r²SCAN+rVV10 run on GeTe3 (P4/mmm) finished: volume = 29.5 Å³ per atom
DFT-r2SCAN run on tantalum(IV) carbide (R-3m) finished: bulk modulus = 339 GPa [lab value: TaC (rock salt, Fm-3m): bulk modulus 283 GPa (single crystal, from measured single-crystal elastic constants)]